Simulation summary

When V4Cr3Ga (space group P4/mmm) is calculated with DFT (r2SCAN), the dNN(V–Cr) is 2.52 Å and the dNN(V–Ga) is 2.60 Å.

We ran DFT (r2SCAN) on ScMo2Mn9 (space group C2) and found that its magnetic moment is 0.00 μ_B/atom.

When RbEuP4O12 (space group P21/c) is calculated with DFT (r2SCAN), the dNN(P–O) is 1.48 Å, the dNN(Eu–O) is 2.34 Å and the dNN(Rb–O) is 2.91 Å.

We ran r2SCAN+rVV10 on C16H10O2S (space group P-1) and found that its average volume of carbon atoms by Bader partitioning is 10.5 Å³, its average volume of hydrogen atoms by Bader partitioning is 6.1 Å³, its average volume of oxygen atoms by Bader partitioning is 17.6 Å³ and its average volume of sulfur atoms by Bader partitioning is 26.1 Å³.

When AgNiCo2F8 (space group Cmmm) is calculated with r2SCAN+U, the magnetic moment is 0.00 μ_B/atom.

We ran r2SCAN+rVV10 on InPSe2S2 (space group P1) and found that its elastic constant C44 is 22.6 GPa, its elastic constant C55 is 22.0 GPa, its elastic constant C66 is 13.9 GPa, its elastic constant C14 is 2.4 GPa, its elastic constant C15 is -1.6 GPa and its elastic constant C16 is -0.8 GPa.

When BaTi5O11 (space group P21/c) is calculated with DFT (r2SCAN), the r²SCAN energy gap without spin-orbit interaction is 3.14 eV.

We ran r2SCAN+rVV10 on Ba2CeCdS5 (space group Cmc21) and found that its average volume of barium atoms by Bader partitioning is 26.2 Å³, its average volume of cerium atoms by Bader partitioning is 18.7 Å³, its average volume of cadmium atoms by Bader partitioning is 19.3 Å³ and its average volume of sulfur atoms by Bader partitioning is 30.0 Å³.

We ran DFT (r2SCAN) on ScIr4B4 (space group P42/nmc) and found that its interband ε2 at 3 eV is 16 and its interband ε2 at 5 eV is 10.

When Ba2GeTe2Se2 (space group P21/m) is calculated with r2SCAN+rVV10, the average volume of barium atoms by Bader partitioning is 28.1 Å³, the average volume of germanium atoms by Bader partitioning is 16.9 Å³, the average volume of tellurium atoms by Bader partitioning is 47.6 Å³ and the average volume of selenium atoms by Bader partitioning is 34.0 Å³.

We ran r2SCAN+rVV10 on Ag8BiTe6 (space group R-3) and found that its calculated bandgap energy is 0.00 eV.

When CuNi2Ge4O12 (space group P-1) is calculated with r2SCAN+U, the 4p orbital population per Ge atom (occupied states) is 0.9, the germanium 4p band centre (filled states only, valence band top at zero) is -4.90 eV, the 2p orbital population per O atom (occupied states) is 5.0 and the oxygen 2p band centre (filled states only, valence band top at zero) is -3.23 eV.

We ran DFT (r2SCAN) on Ba5RhAu2 (space group C2/c) and found that its cell volume per atom is 39.3 A^3/atom.

When Mg4IrPt2 (space group R-3m) is calculated with DFT (r2SCAN), the partial DOS of Ir 5d states at EF per eV and Ir atom is 0.47 and the partial DOS of Pt 5d states at EF per eV and Pt atom is 0.085.

We ran r2SCAN+U on Na2RaFeV2O8 (space group C2/m) and found that its electric field gradient Vzz at Fe is 18.7 ×10²¹ V/m², its EFG asymmetry parameter η at the Fe site is 0.07, its electric field gradient Vzz at V is -2.16 ×10²¹ V/m², its EFG asymmetry parameter η at the V site is 0.14, its abs(CQ) for V is 2.72 MHz and its frequency of the uppermost V NQR line is 0.582 MHz.

When zinc pyrovanadate (Zn2V2O7) (space group P-1) is calculated with DFT (r2SCAN), the valence-band separation Ev1 − Ev2 is 0.22 eV.

When Rb2BiPuO6 (space group Fm-3m) is calculated with DFT (r2SCAN), the ΔE to next VB (same spin) is 0.21 eV.

We ran DFT (r2SCAN) on TaNbO5 (space group Cc) and found that its compression modulus is 113 GPa.

We ran DFT (r2SCAN) on brownmillerite barium indate and found that its m*_DOS (electrons) is 0.28 m0, its effective conduction band density of states (300 K) is 3.8e+18 cm^-3, its energy offset of the second conduction band from the first is 2.38 eV, its effective hole mass is 0.75 m0, its hole density-of-states effective mass is 1.9 m0 and its valence band effective density of states Nv at room temperature is 6.3e+19 cm^-3.

We ran DFT (r2SCAN) on ScPd6Sb2 (space group C2/m) and found that its compression modulus is 139 GPa.

We ran DFT (r2SCAN) on RaCdF4 (space group Cmc21) and found that its ΔEf is -3.27 eV atom⁻¹.

We ran r2SCAN+rVV10 on C18H20CuN4O6 (space group P-1) and found that its ΔEf is -0.23 eV atom⁻¹.

When Y5Ag4Ga (space group P4/mmm) is calculated with DFT (r2SCAN), the CIELAB lightness L* is 75, the a* is 1, the b* is 10 and the colour coordinate C* (CIELAB) is 10.

We ran DFT (r2SCAN) on BaIr2GeB (space group I4mm) and found that its ΔEf is -0.63 eV atom⁻¹.